Simulation summary

DFT (r2SCAN) run on CaNi4Cu8 [I4/mmm] finished: Ni 3d PDOS per atom integrated over occupied states = 9.0, Ni 3d-band center vs. EF (occupied states) = -1.63 eV, Cu 3d PDOS per atom integrated over occupied states = 9.8, Cu 3d-band center vs. EF (occupied states) = -2.96 eV
r2SCAN+rVV10 run on AsSe₂ [C2/m, #12] finished: As 4s PDOS per atom integrated over occupied states = 1.9, band center ε_4s − E_VBM of occupied As states = -10.51 eV, As 4p PDOS per atom integrated over occupied states = 2.8, Se 4p PDOS per atom integrated over occupied states = 4.2, band center ε_4p − E_VBM of occupied Se states = -3.23 eV
r2SCAN+rVV10 run on La₈Sb₃SeTe₄ [R3̄m, #166] finished: La 5d PDOS per atom integrated over occupied states = 2.1, La 4f PDOS per atom integrated over occupied states = 0.2, La 4f-band center vs. EF (occupied states) = -2.05 eV, Sb 5s PDOS per atom integrated over occupied states = 1.5, Sb 5s-band center vs. EF (occupied states) = -9.35 eV, Sb 5p PDOS per atom integrated over occupied states = 3.7
DFT (r2SCAN) run on In₂Pt₃RhY₂ [P3m1, #156] finished: In 5s PDOS per atom integrated over occupied states = 1.2, In 5s-band center vs. EF (occupied states) = -6.20 eV, In 5p PDOS per atom integrated over occupied states = 2.0, In 5p-band center vs. EF (occupied states) = -3.37 eV
r2SCAN+rVV10 run on Pb₂Se₈U₃ [C2/m, #12] finished: Pb 6s PDOS per atom integrated over occupied states = 1.9, Pb 6s-band center vs. EF (occupied states) = -7.94 eV, Pb 6p PDOS per atom integrated over occupied states = 1.5, U 6d PDOS per atom integrated over occupied states = 2.4, U 5f PDOS per atom integrated over occupied states = 2.9, U 5f-band center vs. EF (occupied states) = -0.95 eV
DFT (r2SCAN) run on La₂RuZn₁₆ [R3m, #160] finished: Zn 3d PDOS per atom integrated over occupied states = 10, Zn 3d-band center vs. EF (occupied states) = -7.54 eV
DFT (r2SCAN) run on Ga₃N₃Sc₂Zr₄ [C2/c, #15] finished: Ga 4p PDOS per atom integrated over occupied states = 2.2, Ga 4p-band center vs. EF (occupied states) = -2.17 eV, N 2p PDOS per atom integrated over occupied states = 4.1, N 2p-band center vs. EF (occupied states) = -4.92 eV
DFT (r2SCAN) run on HfTiPd4 [C2/m] finished: Hf 5d PDOS per atom integrated over occupied states = 2.9, Hf 5d-band center vs. EF (occupied states) = -2.80 eV, Ti 3d PDOS per atom integrated over occupied states = 2.7, Ti 3d-band center vs. EF (occupied states) = -1.99 eV, Pd 4d PDOS per atom integrated over occupied states = 9.3, Pd 4d-band center vs. EF (occupied states) = -3.23 eV
DFT (r2SCAN) run on YMg2Cu3 [P63/mmc] finished: Y 4d PDOS per atom integrated over occupied states = 2.5, Y 4d-band center vs. EF (occupied states) = -2.00 eV, Cu 3d PDOS per atom integrated over occupied states = 9.8, Cu 3d-band center vs. EF (occupied states) = -3.13 eV
DFT (r2SCAN) run on NiRh2S4 [Imma] finished: Ni 3d PDOS per atom integrated over occupied states = 8.6, Ni 3d-band center vs. EF (occupied states) = -2.58 eV, Rh 4d PDOS per atom integrated over occupied states = 7.9, Rh 4d-band center vs. EF (occupied states) = -2.99 eV, S 3p PDOS per atom integrated over occupied states = 4.4, S 3p-band center vs. EF (occupied states) = -4.58 eV
DFT (r2SCAN) run on B₄Nb₂Ta [Immm, #71] finished: Ta 5d PDOS per atom integrated over occupied states = 3.9, Ta 5d-band center vs. EF (occupied states) = -4.61 eV, Nb 4d PDOS per atom integrated over occupied states = 4.1, Nb 4d-band center vs. EF (occupied states) = -3.47 eV, B 2p PDOS per atom integrated over occupied states = 2.5, B 2p-band center vs. EF (occupied states) = -5.50 eV
r2SCAN+U run on barium cerium niobate [I4/m, #87] finished: Nb 4d PDOS per atom integrated over occupied states = 2.5, band center ε_4d − E_VBM of occupied Nb states = -6.09 eV, O 2p PDOS per atom integrated over occupied states = 5.0, band center ε_2p − E_VBM of occupied O states = -4.55 eV
r2SCAN+rVV10 run on Ta3Br7 [Cmce] finished: Ta 5d PDOS per atom integrated over occupied states = 3.8, band center ε_5d − E_VBM of occupied Ta states = -3.04 eV, Br 4p PDOS per atom integrated over occupied states = 5.3, band center ε_4p − E_VBM of occupied Br states = -3.97 eV
DFT (r2SCAN) run on AuCsH₃N [C2/c, #15] finished: H 1s PDOS per atom integrated over occupied states = 0.5, band center ε_1s − E_VBM of occupied H states = -8.77 eV
r2SCAN+U run on HgNiGe2O6 [C2/c] finished: Ge 4p PDOS per atom integrated over occupied states = 1.0, band center ε_4p − E_VBM of occupied Ge states = -4.63 eV, O 2p PDOS per atom integrated over occupied states = 5.1, band center ε_2p − E_VBM of occupied O states = -2.96 eV
DFT (r2SCAN) run on AlCu₃ [Pnma, #62] finished: Cu 3d PDOS per atom integrated over occupied states = 9.8, Cu 3d-band center vs. EF (occupied states) = -3.43 eV, Al 3p PDOS per atom integrated over occupied states = 2.8, Al 3p-band center vs. EF (occupied states) = -4.21 eV
r2SCAN+U run on CrO₃V [P1, #1] finished: Cr 3d PDOS per atom integrated over occupied states = 4.1, band center ε_3d − E_VBM of occupied Cr states = -3.18 eV, V 3d PDOS per atom integrated over occupied states = 3.1, band center ε_3d − E_VBM of occupied V states = -2.49 eV, O 2p PDOS per atom integrated over occupied states = 5.0, band center ε_2p − E_VBM of occupied O states = -4.65 eV
r2SCAN+U run on CsFePuCl6 [C2] finished: Cs 5p PDOS per atom integrated over occupied states = 6.0, band center ε_5p − E_VBM of occupied Cs states = -7.49 eV, Fe 3d PDOS per atom integrated over occupied states = 6.2, band center ε_3d − E_VBM of occupied Fe states = -3.87 eV, Pu 6d PDOS per atom integrated over occupied states = 1.7, Pu 5f PDOS per atom integrated over occupied states = 5.2
DFT (r2SCAN) run on HfTa₃V₈ [P3m1, #156] finished: Hf 5d PDOS per atom integrated over occupied states = 3.2, Hf 5d-band center vs. EF (occupied states) = -1.31 eV, Ta 5d PDOS per atom integrated over occupied states = 4.0, Ta 5d-band center vs. EF (occupied states) = -1.45 eV, V 3d PDOS per atom integrated over occupied states = 4.0, V 3d-band center vs. EF (occupied states) = -1.19 eV
DFT (r2SCAN) run on O₁₁Sr₆Ta₂ [P1, #1] finished: Ta 5d PDOS per atom integrated over occupied states = 2.4, band center ε_5d − E_VBM of occupied Ta states = -3.13 eV, O 2p PDOS per atom integrated over occupied states = 5.2, band center ε_2p − E_VBM of occupied O states = -1.68 eV
DFT (r2SCAN) run on BaGa₂Sn [Pnma, #62] finished: Sn 5s PDOS per atom integrated over occupied states = 1.4, Sn 5s-band center vs. EF (occupied states) = -7.28 eV, Sn 5p PDOS per atom integrated over occupied states = 2.7, Sn 5p-band center vs. EF (occupied states) = -3.00 eV
r2SCAN+rVV10 run on C₃₂H₂₂CuF₂N₆S₄ [C2/m, #12] finished: Cu 3d PDOS per atom integrated over occupied states = 9.5, band center ε_3d − E_VBM of occupied Cu states = -2.89 eV, C 2p PDOS per atom integrated over occupied states = 2.5, band center ε_2p − E_VBM of occupied C states = -6.14 eV, N 2p PDOS per atom integrated over occupied states = 3.2, band center ε_2p − E_VBM of occupied N states = -5.16 eV
DFT (r2SCAN) run on CuGdSn [P6₃mc, #186] finished: Gd 5d PDOS per atom integrated over occupied states = 2.3, Gd 5d-band center vs. EF (occupied states) = -2.57 eV, Gd 4f PDOS per atom integrated over occupied states = 7.0, Gd 4f-band center vs. EF (occupied states) = -5.63 eV, Cu 3d PDOS per atom integrated over occupied states = 9.7, Cu 3d-band center vs. EF (occupied states) = -3.28 eV
r2SCAN+rVV10 run on Ba2As2Se5 [Ima2] finished: Ba 5p PDOS per atom integrated over occupied states = 6.0, band center ε_5p − E_VBM of occupied Ba states = -12.78 eV, As 4s PDOS per atom integrated over occupied states = 1.8, band center ε_4s − E_VBM of occupied As states = -10.39 eV, As 4p PDOS per atom integrated over occupied states = 2.9, Se 4p PDOS per atom integrated over occupied states = 4.8